AlIn3N2PAs (P1, No. 1), -1% uniaxial strain parallel to [001] by DFT-r2SCAN => strain-induced change in total energy 0.739 meV/atom, stress along the uniaxial loading direction (positive for tension) -1.239 GPa
Li2BaSe2 (P-3m1, No. 164) by DFT-PBEsol => lowest zone-centre optic mode frequency (negative when imaginary) 95.38 cm⁻¹, mean electronic dielectric constant ε_∞ 5.098, static refractive index n(0) averaged over directions 2.258, Δn (n_e − n_o) -0.005